First-principles data

Rh5Pt3 (I4/mmm); revPBE (remark: doubtful: it includes the strain energy of another functional's geometry); energy of mixing from Rh and Pt in the Fm-3m structure -15.62 meV/atom